* the gas-phase reaction Ru(PF3)3 → Ru(PF3)2 + PF3: PBE0-D3(BJ) (remark: a ground state's spin is unsure) Ru-P distance to the leaving ligand in the reactant 2.191 Å, total Wiberg-Mayer bond order to the leaving ligand 0.85, relaxed force constant of the bond that breaks 193 N/m, Bader charge on the leaving ligand in the reactant -0.04 e, electronic dissociation energy to unrelaxed fragments 194 kJ/mol